Computed values

| crystal | symmetry | system | method | remark | result |
|---|---|---|---|---|---|
| rhombohedral LaAlO3 | R-3c | F on O's site next to Sr on La's site, in its lowest form at each charge | HSE06 | rough, as the host's stress is far from linear; the supercell may bias an open shell's anisotropy; depends on the cell's size; not checked against measurements | change in formation energy at a hydrostatic volume change of -1.5% (charge +1, Fermi level at the valence band top) 23 meV; change in formation energy at a hydrostatic volume change of +1.5% (charge +1, Fermi level at the valence band top) -28 meV; change in formation energy at +1% strain under uniaxial stress along [100] in the most favourable orientation (charge +1, Fermi level at the valence band top) -6 meV |
| AlN | - | complex formed by an Al vacancy defect and Al-site Sc, lowest-energy configuration for each charge state | HSE06 | not checked against measurements | change in formation energy at a hydrostatic volume change of -1.5% (charge -3, Fermi level at the valence band top) 233 meV; change in formation energy at a hydrostatic volume change of +1.5% (charge -3, Fermi level at the valence band top) -247 meV; change in formation energy at -2% biaxial strain in the (001) plane (charge -3, Fermi level at the valence band top) 1394 meV; change in formation energy at +2% biaxial strain in the (001) plane (charge -3, Fermi level at the valence band top) -1534 meV; change in formation energy at -1% strain under uniaxial stress along [100] in the most favourable orientation (charge -3, Fermi level at the valence band top) 258 meV; change in formation energy at +1% strain under uniaxial stress along [100] in the most favourable orientation (charge -3, Fermi level at the valence band top) -296 meV |
| monoclinic HfO2 | P21/c | La on Hf's site next to Ta on Hf's site, in its lowest form at each charge | HSE06 | not checked against measurements | change in formation energy at a hydrostatic volume change of -1.5% (charge 0) 188 meV; change in formation energy at a hydrostatic volume change of +1.5% (charge 0) -207 meV; change in formation energy at -2% biaxial strain in the (001) plane (charge 0) 318 meV; change in formation energy at +2% biaxial strain in the (001) plane (charge 0) -377 meV; change in formation energy at -1% strain under uniaxial stress along [100] (charge 0) 61 meV; change in formation energy at +1% strain under uniaxial stress along [100] (charge 0) -70 meV |
| diamond (C) | - | complex formed by a C self-interstitial and S at a substitutional site, lowest-energy configuration for each charge state | HSE06 | - | change in formation energy at a hydrostatic volume change of -1.5% (charge +1, Fermi level at the valence band top) 735 meV; change in formation energy at a hydrostatic volume change of +1.5% (charge +1, Fermi level at the valence band top) -716 meV; change in formation energy at -2% biaxial strain in the (001) plane in the most favourable orientation (charge +1, Fermi level at the valence band top) 1272 meV; change in formation energy at +2% biaxial strain in the (001) plane in the most favourable orientation (charge +1, Fermi level at the valence band top) -1882 meV; change in formation energy at -1% strain under uniaxial stress along [110] in the most favourable orientation (charge +1, Fermi level at the valence band top) 275 meV; change in formation energy at +1% strain under uniaxial stress along [110] in the most favourable orientation (charge +1, Fermi level at the valence band top) -502 meV |
| GaAs | - | Ni at an interstitial site, lowest-energy configuration for each charge state | HSE06 | - | change in formation energy at a hydrostatic volume change of -1.5% (charge +1, Fermi level at the valence band top) 51 meV; change in formation energy at a hydrostatic volume change of +1.5% (charge +1, Fermi level at the valence band top) -48 meV; change in formation energy at -2% biaxial strain in the (001) plane in the most favourable orientation (charge +1, Fermi level at the valence band top) 88 meV; change in formation energy at +2% biaxial strain in the (001) plane in the most favourable orientation (charge +1, Fermi level at the valence band top) 7 meV; change in formation energy at -1% strain under uniaxial stress along [110] in the most favourable orientation (charge +1, Fermi level at the valence band top) 68 meV; change in formation energy at +1% strain under uniaxial stress along [110] in the most favourable orientation (charge +1, Fermi level at the valence band top) 2 meV |
| β-Ga2O3 | C2/m | complex formed by Ga-site Zn and Ga-site Hf, lowest-energy configuration for each charge state | HSE06 | the supercell may bias an open shell's anisotropy; not checked against measurements | change in formation energy at a hydrostatic volume change of -1.5% (charge +1, Fermi level at the valence band top) 203 meV; change in formation energy at a hydrostatic volume change of +1.5% (charge +1, Fermi level at the valence band top) -200 meV; change in formation energy at -2% biaxial strain in the (001) plane (charge +1, Fermi level at the valence band top) 452 meV; change in formation energy at +2% biaxial strain in the (001) plane (charge +1, Fermi level at the valence band top) -393 meV; change in formation energy at -1% strain under uniaxial stress along [100] (charge +1, Fermi level at the valence band top) 77 meV; change in formation energy at +1% strain under uniaxial stress along [100] (charge +1, Fermi level at the valence band top) -75 meV |
| AlAs | - | complex formed by H at an interstitial site and As-site Te, lowest-energy configuration for each charge state | HSE06 | not checked against measurements | change in formation energy at a hydrostatic volume change of -1.5% (charge 0) 84 meV; change in formation energy at a hydrostatic volume change of +1.5% (charge 0) -84 meV; change in formation energy at -2% biaxial strain in the (001) plane in the most favourable orientation (charge 0) 122 meV; change in formation energy at +2% biaxial strain in the (001) plane in the most favourable orientation (charge 0) -113 meV; change in formation energy at -1% strain under uniaxial stress along [110] in the most favourable orientation (charge 0) 28 meV; change in formation energy at +1% strain under uniaxial stress along [110] in the most favourable orientation (charge 0) -31 meV |
| tetragonal HfSiO4 | I41/amd | complex formed by H at an interstitial site and Hf-site Y, lowest-energy configuration for each charge state | HSE06 | not checked against measurements | change in formation energy at a hydrostatic volume change of -1.5% (charge 0) 210 meV; change in formation energy at a hydrostatic volume change of +1.5% (charge 0) -208 meV; change in formation energy at -2% biaxial strain in the (001) plane (charge 0) 390 meV; change in formation energy at +2% biaxial strain in the (001) plane (charge 0) -349 meV; change in formation energy at -1% strain under uniaxial stress along [100] in the most favourable orientation (charge 0) 67 meV; change in formation energy at +1% strain under uniaxial stress along [100] in the most favourable orientation (charge 0) -110 meV |
| diamond cubic Si | Fd-3m | Sb on Si's site next to Se on Si's site, in its lowest form at each charge | HSE06 | the pair may not be bound; a charge isn't stable at this strain | change in formation energy at a hydrostatic volume change of -1.5% (charge +2, Fermi level at the valence band top) 168 meV; change in formation energy at -2% biaxial strain in the (001) plane in the most favourable orientation (charge +2, Fermi level at the valence band top) 446 meV; change in formation energy at +2% biaxial strain in the (001) plane in the most favourable orientation (charge +2, Fermi level at the valence band top) 35 meV; change in formation energy at -1% strain under uniaxial stress along [110] in the most favourable orientation (charge +2, Fermi level at the valence band top) 186 meV; change in formation energy at +1% strain under uniaxial stress along [110] in the most favourable orientation (charge +2, Fermi level at the valence band top) -17 meV |
| Ge | - | Sb–vacancy pair, lowest-energy configuration for each charge state | HSE06 | - | change in formation energy at a hydrostatic volume change of -1.5% (charge 0) -74 meV; change in formation energy at a hydrostatic volume change of +1.5% (charge 0) 54 meV; change in formation energy at -2% biaxial strain in the (001) plane in the most favourable orientation (charge 0) -402 meV; change in formation energy at +2% biaxial strain in the (001) plane in the most favourable orientation (charge 0) -45 meV; change in formation energy at -1% strain under uniaxial stress along [110] in the most favourable orientation (charge 0) -151 meV; change in formation energy at +1% strain under uniaxial stress along [110] in the most favourable orientation (charge 0) -18 meV |
| GaN | - | complex formed by Ga-site Mg and Ga-site Mg, lowest-energy configuration for each charge state | HSE06 | not checked against measurements | change in formation energy at a hydrostatic volume change of -1.5% (charge -1, Fermi level at the valence band top) 126 meV; change in formation energy at a hydrostatic volume change of +1.5% (charge -1, Fermi level at the valence band top) -129 meV; change in formation energy at -2% biaxial strain in the (001) plane (charge -1, Fermi level at the valence band top) 252 meV; change in formation energy at +2% biaxial strain in the (001) plane (charge -1, Fermi level at the valence band top) -479 meV; change in formation energy at -1% strain under uniaxial stress along [100] in the most favourable orientation (charge -1, Fermi level at the valence band top) 8 meV; change in formation energy at +1% strain under uniaxial stress along [100] in the most favourable orientation (charge -1, Fermi level at the valence band top) -96 meV |
| theta-Al2O3 | - | complex formed by Al-site Si and Al-site Mg, lowest-energy configuration for each charge state | HSE06 | the pair may not be bound; not checked against measurements | change in formation energy at a hydrostatic volume change of -1.5% (charge -2, Fermi level at the valence band top) 187 meV; change in formation energy at a hydrostatic volume change of +1.5% (charge -2, Fermi level at the valence band top) -192 meV; change in formation energy at -2% biaxial strain in the (001) plane (charge -2, Fermi level at the valence band top) 174 meV; change in formation energy at -1% strain under uniaxial stress along [100] (charge -2, Fermi level at the valence band top) 75 meV; change in formation energy at +1% strain under uniaxial stress along [100] (charge -2, Fermi level at the valence band top) -78 meV |
| 4H-SiC | - | complex formed by a Si antisite on the C site and Si-site Al, lowest-energy configuration for each charge state | HSE06 | the pair may not be bound; not checked against measurements | change in formation energy at a hydrostatic volume change of -1.5% (charge -1, Fermi level at the valence band top) 408 meV; change in formation energy at a hydrostatic volume change of +1.5% (charge -1, Fermi level at the valence band top) -401 meV; change in formation energy at -2% biaxial strain in the (001) plane (charge -1, Fermi level at the valence band top) 968 meV; change in formation energy at +2% biaxial strain in the (001) plane (charge -1, Fermi level at the valence band top) -1109 meV; change in formation energy at -1% strain under uniaxial stress along [100] (charge -1, Fermi level at the valence band top) 135 meV; change in formation energy at +1% strain under uniaxial stress along [100] (charge -1, Fermi level at the valence band top) -242 meV |